According to PET-OMat-S (machine-learned potential), the TiTaNb₂N₄ (110) surface (P4mm, tetragonal) (thickness t = 4.3 Å) has a surface energy of 1.0 J/m2.
According to r²SCAN, the (11-20) surface of Hf4InC2Sb (P-6m2) (5.0 Å film) has a surface energy of 2.0 J/m2.
At the EAM (force field) level, the ordered W₀.₆₂₅Mo₀.₃₇₅ (110) surface (P4/mmm, tetragonal) (thickness t = 8.9 Å) shows a surface energy of 2.4 J/m2.
According to r²SCAN, the CaAg₃Ga₃ (010) surface (P2₁/m, monoclinic) (thickness t = 8.7 Å) has a surface energy of 0.8 J/m2.
According to PBEsol, the (10-10) surface of La2Zn6Ge3 (P-62m) (13.2 Å film) has a surface energy of 1.2 J/m2.
According to PBEsol, the (10-10) surface of Zr3RhNi2Ga3 (P-62m) (12.0 Å film) has a surface energy of 2.3 J/m2.
At the PET-OMAD-S (machine-learned potential) level, the ordered K₀.₅Na₀.₅CdSb (112̄0) surface (P3̄m1, trigonal) (thickness t = 4.8 Å) shows a surface energy of 0.3 J/m2.
According to r2SCAN+rVV10, the NaMn₃O₆ (010) surface (C2/m, monoclinic) (thickness t = 4.2 Å) (remark: doubtful: it includes the strain energy of another functional's geometry) has a surface energy of 1.5 J/m2.
At the r²SCAN level, the (100) surface of Ag2CdGeS4 (I-42m) (11.2 Å film) shows a surface energy of 0.7 J/m2.
At the SevenNet-l3i5 (machine-learned potential) level, the CaLaAsSe (112̄0) surface (R3m, rhombohedral) (thickness t = 10.7 Å) shows a surface energy of 0.9 J/m2.
According to r2SCAN+SOC, the (110) surface of AgSn4Se5 (I4/m) (13.0 Å film) (remark: doubtful: it includes the strain energy of another functional's geometry) has a surface energy of 0.3 J/m2.
At the HSE06 level, the (11-20) surface of NaGeP (P63mc) (9.0 Å film) shows a surface energy of 0.8 J/m2.
According to PET-OMAD-S (machine-learned potential), the Ta₂Nb₄CN₅ (100) surface (C2/m, monoclinic) (thickness t = 16.9 Å) has a surface energy of 2.3 J/m2.
According to r²SCAN, the Ti₂PtSi₂ (100) surface (P4/mbm, tetragonal) (thickness t = 9.3 Å) has a surface energy of 2.1 J/m2.
At the HSE06 level, the (100) surface of YTe2 (P4/nmm) (15.3 Å film) (remark: doubtful: it includes the strain energy of another functional's geometry) shows a surface energy of 0.4 J/m2.
At the HSE06 level, the Ag₂Cu₇ (101) surface (I4/mmm, tetragonal) (thickness t = 10.9 Å) (remark: doubtful: it includes the strain energy of another functional's geometry) shows a surface energy of 1.2 J/m2.